Calculated properties

## ruthenium aluminide in Pm-3m, pair of substitutional titanium (replacing aluminum) and interstitial carbon atoms, CsCl structure type, 108-site supercell model, r = 3.39 Å, 2 common host neighbors, C next to 2 Al and 4 Ru
DFT (r2SCAN) results
excess relaxation volume of the pair over the two separated defects combined: 0.0 Å³
maximum displacement d_max of the host atoms: 0.44 angstrom
net Bader charge of titanium: 1.47 e
nearest Ti–Ru separation: 2.57 angstrom
off-centre shift of titanium relative to its lattice site: 0.05 angstrom
net Bader charge of carbon: -1.54 e

## antipolar Pbca phase of ZrO2, pinned to the (011) surface mesh of the polar phase at -1% biaxial strain, own lowest-energy film orientation
DFT-PBEsol results
remark: not checked against measurements
energy relative to the polar o-phase (Pca2_1) film: -13.4 meV per formula unit

## amorphous indium gallium zinc oxide with an atomic ratio of In:Ga:Zn = 1:4:1, O atom (bonded to 2 Ga at 1.85 to 1.88 Å), quenched, defect-free, sample ID 7
HSE06 on r²SCAN geometries results
remark: such values missed their lab check; a learned potential made the glass
¹⁷O QCC (C_Q): 5.97 MHz

## Si-O bond-breaking step in the acid hydrolysis of borosilicate glass by aqueous H3O⁺ (cluster model SiF3-OB(OH)2), plus 3 explicit H2O, etchant conc. 1 M, proceeding associatively
ωB97M-V/C-PCM//B3LYP-D4 results
remark: this method missed its lab check; probably too high, as the hydronium must stay beside the bond
decadic logarithm of the Eyring–Polanyi rate per bond in s⁻¹ at 25 °C with etchant at 1 mol dm⁻³: -1.1

## amorphous indium gallium zinc oxide with an atomic ratio of In:Ga:Zn = 3:2:1, Ga atom (bonded to 5 O; 3.98 Å from the defect) at interstitial H (charge -1; as H on metal; nearest metals In at 1.8 Å, In at 1.9 Å, Ga at 2.9 Å, Ga at 3.0 Å and Ga at 3.1 Å)
HSE06 on r²SCAN geometries results
remark: such values missed their lab check; a learned potential made the glass; usually not the lowest form at this charge; includes a lasting rearrangement of the glass
⁷¹Ga C_Q: -17.2 MHz

## InAl7N8 in Cm, Pt on Al's site, an ordered alloy, on the 2a site with 4 N neighbours at a mean 1.91 Å
r²SCAN with HSE06 band edges results
remark: spin-orbit coupling matters here, and is left out; less sure for a partly filled d or f shell; an unsure finite-size correction; the host's gap may be too narrow
transition level ε(−2/−3) measured from the VBM: 4.11 eV
transition level ε(−2/−3) measured down from the CBM: 0.42 eV

## Lu-doped m-HfO2 (P21/c), 6.25 cat% Lu, with 1.56% compensating O vacancies, epitaxially strained to the (111) plane of the polar phase at +2% biaxial strain, in its own lowest-energy orientation, single Hf30Lu2O63 SQS
DFT (LDA) results
remark: not checked against measurements
energy relative to the polar o-phase (Pca2_1) film: -11.9 meV per formula unit

## interstitial C near the interface of nitrided SiO2 on 4H-SiC(11-20), 2.3 Å into the 4H-SiC from interface 2, bonded to 1 C + 1 N + 1 Si at charge +2, bonded to 4 Si at charge -1, Fermi level at the VBM of 4H-SiC, against graphite
DFT (r2SCAN) results
remark: one site in one model; its depth differs with its charge; not checked against measurements
E_form(q = +2): 4.07 eV

## amorphous phase of Na2Si2O5, one H2O molecule
transition-state theory on r²SCAN on r²SCAN+rVV10 geometries results
remark: not checked against measurements; a learned potential made the glass; may hold only below about 10^-8 Pa; for the intact gas, which may also react with the glass; uncertain by an order of magnitude or more; a real film may be far more permeable; in some cells one of the path's saddles is unconfirmed, so the barrier may be too low, or a lower path may be missing
5-cell median of log₁₀ permeability at 25 °C in the dilute limit, with permeability in mol·m/(m²·s·Pa): -22.7

## ordered Mg0.5Zn0.5O in Pmc2_1, interstitial silicon, atomically ordered alloy, each species in equilibrium with its pure elemental phase
rev-vdW-DF2 with HSE06 band edges results
remark: a lower state may be missing; an unsure finite-size correction; not checked against measurements
energy of defect formation with the Fermi level at the gap centre: -0.34 eV
ground-state defect charge for E_F − E_V = E_g/2: 4 e

## dissociation of adsorbed (CH3)3CNH2 into adsorbed CH3C(CH2)(CH3)NH2 and H on Ir(111) at an EtCp precoverage of 1.9 nm⁻², A = 1.61 nm²
r²SCAN+rVV10//rev-vdW-DF2 results
remark: the same calculation in rev-vdW-DF2 missed its lab check on clean surfaces' barriers
activation energy from the adsorbed reactant: 0.85 eV

## initially bare W(110) after adding 14.2 O per nm², one impact of a neutral 15 eV Ar atom, incident along the normal, aimed at a point 0.1 Å from the middle of the widest gap between the top atoms, on a line that passes 1.47 Å from O 1.2 Å above the top and 1.59 Å from O 1.2 Å above the top, slab at 0 K, depths below the host's highest atom, negative above it
r²SCAN molecular dynamics results
remark: one trajectory, not a mean
ΔE_pot at 64.3 fs: 7.50 eV
ΔE_pot at 77 fs: 6.08 eV
ΔE_pot at 88.8 fs: 5.55 eV
ΔE_pot at 100.6 fs: 4.31 eV
ΔE_pot at 112.3 fs: 5.43 eV
ΔE_pot at 152.7 fs: 4.06 eV

## hexagonal lanthana, substitutional tin on the lanthanum site, spin magnetic moments of 1 and 0 μB in charge states -2 and -3, respectively
hybrid DFT (HSE06) results
remark: one charge is never the lowest (negative U); the same atoms are lower as another defect
configuration-coordinate difference ΔQ between the q = -2 and q = -3 equilibrium geometries: 4.12 amu^½ Å
largest atomic displacement between the -2 and -3 charge states: 0.24 angstrom

## initially bare Ge(100), with buckled dimers (p(2×2)), then modified (added HF: 3.1 per nm²), recoil ejection of GeF from the surface, kick along the outward normal to the group GeF as a whole, which has 3 Ge-Ge bonds to the surface and whose Ge lies 1.66 Å below the highest atom, 1.28 nm² cell at 0 K, one trajectory after a recoil of 6.811 eV
r²SCAN molecular dynamics results
Δz of GeF at 14.8 fs: 0.55 angstrom
Δz of GeF at 29.8 fs: 1.04 angstrom
Δz of GeF at 46.3 fs: 1.50 angstrom
Δz of GeF at 67.3 fs: 2.02 angstrom
Δz of GeF at 89.8 fs: 2.52 angstrom
Δz of GeF at 115.3 fs: 3.02 angstrom

## amorphous In-Ga oxide (In:Ga = 3:1), In atom (bonded to 5 O; 3.64 Å from the defect) at an O vacancy holding two H (charge +2; as one H on metal and a hydroxyl; the missing O was bonded to 2 In and 2 Ga; nearest metals Ga at 1.8 Å, In at 2.4 Å, Ga at 2.4 Å, In at 2.4 Å and Ga at 3.4 Å)
DFT (r2SCAN) results
remark: such values missed their lab check, which had only other elements; a learned potential made the glass
C_Q(¹¹⁵In): 158 MHz
electric field gradient asymmetry parameter: 0.79

## TiO2 etching in water (cluster Ti(OH)3-OTi(OH)3, Ti-O bond broken by 2 HF), explicit solvation by 3 extra waters, 1 molar etchant in preassociated form, bond from metal to entering group formed first
PBE0-D3(BJ)/SMD//B3LYP-D4 results
remark: this method missed its lab check; includes the metal's uptake of water; the metal may hold too few waters; forms with a further bridge, which can be much lower, were left out
free energy of the pre-reaction complex with respect to the isolated reactants at 25 °C: -0.2 kJ mol⁻¹
ΔG of TS1 for Ti-F bond formation at 25 °C with respect to the separate reactants: 9.7 kJ mol⁻¹
Gibbs free energy of the first intermediate (bond intact, new non-water ligand on the metal) relative to the separated reactants at 25 °C: -27.8 kJ mol⁻¹
Gibbs free energy change ΔG on going from the separated reactants to the second TS (Ti–F bond formation) at 25 °C: -5.9 kJ mol⁻¹
relative free energy of the bond-intact second intermediate bearing a new non-aqua ligand on the metal (25 °C, sum of isolated reactants set to zero): -59.6 kJ mol⁻¹
ΔG(TS3, Ti–O cleavage) vs. separated reactants at 25 °C: -12.9 kJ mol⁻¹

## HCN on Si-terminated Mo3Si(110) with 17.7 preadsorbed Si atoms per nm², A = 1.35 nm²
rev-vdW-DF2 results
remark: this method missed its lab check on clean surfaces; the search may have missed a lower arrangement of the layer
adsorption energy E_ads (negative = bound): -1.46 eV
adsorption energy penalty vs. the clean surface (positive = weaker binding): 0.09 eV

## O vacancy decorated with NH near the interface of amorphous SiO2 on amorphous InGaZnO4, a-InGaZnO4 side of interface 1, d = 2.2 Å
HISS results
remark: one site in one model; a lower structure may be missing; the passivant doesn't stay bonded at the defect; includes a wider rearrangement of the stack; an unsure charge correction; not checked against measurements
reaction energy of passivation referenced to N2 and H2 molecules (exothermic < 0), Fermi level at amorphous InGaZnO4 mid-gap: -0.13 eV
passivation energy, NH3 in and H2 out, exothermic < 0, Fermi level at amorphous InGaZnO4 mid-gap: 1.09 eV

## Cl elimination from adsorbed SiHCl3 to adsorbed SiHCl2 on Si-terminated NiSi2(111) already carrying 8.7 Cl/nm², A = 1.15 nm²
RPBE//rev-vdW-DF2 results
remark: the surface itself rearranges; the layer rearranges into a higher form than its reference, and a lower one may exist; an adsorbed state may be short-lived; the barrier may be too high, as the path starts above the reactants' lowest state
reverse activation energy relative to the separately adsorbed products: 1.06 eV

## rutile SnO2 in P42/mnm, Ag on Sn's site, charge -1, spin 1, about D2h symmetry, nucleus: Sn with 6 O at 2.02 to 2.08 Å, 3.19 Å from the atom with the most spin, mean of 2 alike
r²SCAN on HSE06 geometries results
remark: the isotropic part lacks core polarization
a_iso(¹¹⁹Sn): 108 MHz
anisotropic part (A∥ − a)/2 of the ¹¹⁹Sn hyperfine interaction: -2.35 MHz

## Pca2_1 Hf0.5Zr0.5O2(111) ferroelectric capacitor with Pt(111) electrodes under short-circuit boundary conditions, 6 cation planes thick, ordered alloy, fcc Pt strained to fit the film, abrupt single-domain model, polarization counted from cubic fluorite, with Nb in place of all the outermost cations and 1/2 O added for each outermost cation at its top interface
TASK on r²SCAN+rVV10 geometries results
remark: not checked against measurements; an electrode reconstructed; rough, as the potential in the film isn't linear; such voltages were far off in lab checks, mostly with the wrong sign
built-in bias from the top-minus-bottom electron barrier difference at zero electric displacement: -0.58 V

## single Nb adatom at an A step (with a square microfacet) of Pd(111)
r²SCAN+rVV10 results
remark: the adatom is metastable, as it's lower once it enters or rearranges the surface; the slab's magnetism may be an artefact
energy change for attachment to the step from the lower terrace, relative to the terrace site: -1.528 eV

## beta-silicon nitride, pair made of substitutional carbon on the silicon site and the silicon vacancy, minimum-energy configuration at every charge state
DD-r²SCAN results
remark: the spin is unsure; the supercell may bias an open shell's anisotropy; not checked against measurements
P_min (q = 0), lowest principal value of the elastic dipole tensor P_ij (P > 0 for expansion): -13.5 eV
median of the three elastic dipole tensor eigenvalues for the defect with charge 0 (positive when the crystal tends to expand): -11.2 eV
largest principal value of the elastic dipole tensor in charge state 0 (positive for lattice expansion): 15.4 eV

## Cu(C5H7O2)(H2O)(aq) + C5H7O2⁻ = Cu(C5H7O2)2⁻ + H2O, ligand, in any protonation state: acetylacetonate
PBE0-D3(BJ)/SMD//B3LYP-D4 with no outer waters results
remark: the same calculation in ωB97M-V/SMD missed its lab check; the method's mean absolute error on like measurements is 10.0 log units
log stability constant (log₁₀ K) at 25 °C: 6.0